1. clean Mo(110), reaction [C4H9S]* + Ta(NtBu)(NMe2)3 → NMe2* + [C4H9S]Ta(NtBu)(NMe2)2 (Ta(NtBu)(NMe2)3 = (tert-butylimido)tris(dimethylamido)tantalum) at a full inhibitor layer of butanethiol (bound by BuSH → C4H9S* + ½ H2; 5.9 per nm²), A = 1.54 nm² per cell: rev-vdW-DF2//r2SCAN+rVV10 (remark: not checked against measurements; a surface atom is drawn up, over an unknown barrier; an inhibitor lifts off the surface, over an unknown barrier; from a constrained structure, not a true saddle) TS energy relative to separated reactants 8.41 eV, activation barrier from the adsorbed state 8.96 eV